Calculations on Co2HfAl (Fm-3m) with r²SCAN yield a volume per atom of 14 Å^3/atom.

With r²SCAN, we obtain for Tm2Te4O11 (No. 15) an electronic dielectric permittivity ε_el (r2SCAN meta-GGA) of 4.40.

With r2SCAN+U with the gap of HSE06, with independent particles, we obtain for Cu6Mn9O20 (No. 2) (gap: HSE06, wavelength: 248, period: 100, width: 30, height: 150) an optical constant n of the film at a wavelength of 248 nm of 2.28 and a film k at 248 nm of 1.40.

With r²SCAN, we obtain for Pu3Al (No. 221) a volumetric mass density of 12.58 g cm⁻³, an energy relative to competing phases of -125 meV per atom, a crystal binding energy relative to isolated atoms of 3.65 eV per atom and a density of states at the Fermi level of 0.66 per eV per atom. Experimentally, Pu3Al (phase not stated) has a density of 13.459 g/cm³ (X-ray density).

With r2SCAN+rVV10, we obtain for InSnBi (Pnma) a current spin polarization (I_maj − I_min)/(I_maj + I_min) of 0.00 %, an RMS Fermi velocity v_F,rms of 8.95 10⁵ m/s, a smallest principal plasma frequency of 5.40 eV, a ρ × λ of 13.0 10⁻¹⁶ Ω m², a ρ × λ (best axis) of 10.6 10⁻¹⁶ Ω m² and a ρ_0λ along the worst transport axis of 16.1 10⁻¹⁶ Ω m².

Calculations on cadmium thiogallate (CdGa2S4) with r²SCAN yield a high-frequency relative permittivity used in polaron modelling of 5.36, an ε_static (polaron model input) of 8.7 and an average energy of the polar LO modes of 36 meV.

With r²SCAN, we obtain for Sr2IrO5 (Pnma) a bulk modulus of 100 GPa.

With r²SCAN, we obtain for AlSiO3 (No. 162) a volumetric mass density of 3.03 g cm⁻³, an energy relative to competing phases of 246 meV per atom and a crystal binding energy relative to isolated atoms of 6.13 eV per atom.

With r2SCAN+rVV10, from the Fermi surface, we obtain for Rh3Bi2S2 (C2/m) a ⟨ħω_p⟩ of 2.48 eV.

With HSE06+D3, we obtain for BaCaPb (No. 62) a volume per atom of 36 Å^3/atom.

With r2SCAN+rVV10, we obtain for the (111) surface of KBi2 (Fd-3m) a surface energy of 0.4 J m⁻².

Calculations on AlTe (No. 194) with r2SCAN+rVV10 yield an E_f of -0.4 eV per atom.